Simulation summary

Compound, Case, Theory, Remark, "log10 of the site-normalised net rate (s⁻¹) at 150 °C, parallel reactions not considered", "log10 of the site-normalised net rate (s⁻¹) at 250 °C, parallel reactions not considered", "log10 of the site-normalised net rate (s⁻¹) at 350 °C, parallel reactions not considered"
bare Cu(111) slab, "reaction [C5H4N]* + Ru(tmm)(CO)3 → [C5H4N]Ru(tmm)(CO)2* + CO (Ru(tmm)(CO)3 = tricarbonyl(trimethylenemethane)ruthenium) at a full inhibitor layer of pyridine (bound by pyridine → C5H4N* + ½ H2; 4.7 per nm²), less one molecule per cell,, lateral cell area 1.48 nm², under 10 Pa of gas", transition-state theory on r2SCAN+rVV10, "not checked against measurements; from a constrained structure, not a true saddle; the final products' energy is unknown; with estimated vibrations", -32.2, -26.2, -22.0